AlRhB₂O₆ in R3̄, no. 148, element: Al / r²SCAN, harmonic / one-dimensional root-mean-square displacement of aluminum at 298 K from r2SCAN 0.055 angstrom